DFT results

r2SCAN predicts that the (11-20) surface of Pt2NiAgAl6 (space group P3m1) (8.4 Å film) has a work function of 4.79 eV.

PBEsol gives the (110) ordered Hf₀.₈Zr₀.₂C surface (space group I4/m) (15.5 Å thick film) a work function of 3.84 eV.

r²SCAN+SOC gives the (010) surface of ScMo5 (space group Cmmm) (9.6 Å film) a work function of 3.85 eV.

r2SCAN gives a film, in (101) orientation, of GaNi₂Hf₂ (roughly 12 angstroms thick, using the ordered phase's crystallographic axes, outermost nickel atoms replaced by cobalt) a work function of 3.58 eV.

r2SCAN predicts that the (001) Ni₃Ru₄ surface (space group C2/m) (7.6 Å thick film) has a work function of 4.77 eV.

r2SCAN gives the (11-20) surface of CoPtNi2Si5 (space group P3m1) (5.6 Å film) a work function of 4.78 eV.

SCAN+rVV10 gives the (101̄0) BiLa₃Se₂ surface (space group P3̄m1) (11.4 Å thick film) a work function of 3.03 eV.

PBEsol predicts that the (001) Pd₄Ti surface (space group I4/m) (7.7 Å thick film) has a work function of 4.81 eV.

HSE06 gives the (110) Cu₄PdMg₅ surface (space group P4/mmm) (4.4 Å thick film) a work function of 3.58 eV.

PBEsol predicts that the (101) PtFeHf₄ surface (space group P4/mcc) (4.2 Å thick film) has a work function of 3.81 eV.

HSE06 gives the (100) Ga₂Nb₂Hf surface (space group P4/mbm) (10.5 Å thick film) a work function of 3.92 eV.

r²SCAN+SOC predicts that the (0001) AuPt₃Sb₈ surface (space group R3̄) (3.8 Å thick film) has a work function of 4.37 eV.

HSE06 predicts that the (010) Zn₆MnMg surface (space group Amm2) (8.3 Å thick film) (remark: doubtful) has a work function of 3.84 eV.

r²SCAN+D3(BJ)-ATM+SOC gives the (100) stannite-type InZn₂CuS₄ surface (5.4 Å thick film) a work function of 5.87 eV.

HSE06 predicts that a film, in (100) orientation, of ScGeO (~7 Å thick, indexed on the ordered crystal's axes) has a work function of 3.99 eV.

r2SCAN gives the (001) surface of Cr2Hf2C3 (space group C2/m) (9.7 Å film) (remark: doubtful) a work function of 3.86 eV.

LDA gives the (112̄0) Zn₂Au₂CaSr surface (space group P3̄m1) (4.5 Å thick film) a work function of 2.37 eV.

r²SCAN+SOC gives the (001) AlZnLa surface (space group C2/m) (10.9 Å thick film) a work function of 2.66 eV.

HSE06 gives the (110) Ru₃TaSi₂ surface (space group P4/mmm) (8.2 Å thick film) a work function of 4.83 eV.

LDA gives the (112̄0) CrMo₂VN₄ surface (space group P3m1) (5.5 Å thick film) a work function of 4.58 eV.

r2SCAN gives the (110) ordered TaW₀.₅Mo₀.₅ surface (space group P4/mmm) (9.1 Å thick film) a work function of 4.78 eV.

r²SCAN+SOC gives the (010) surface of Ca4AuSnN2 (space group Amm2) (8.7 Å film) a work function of 3.03 eV.

HSE06 gives a film, in (0001) orientation, of Co₃Fe₂ (around 8 Å thick, {111} surface in the parent cubic setting, substitutional Pd on the outermost Co sites) (remark: doubtful: the result may owe much to the strain of another method's geometry) a work function of 4.32 eV.

vdW-DF-cx predicts that the (110) AlZnTi₃ surface (space group Cmcm) (7.6 Å thick film) has a work function of 3.74 eV.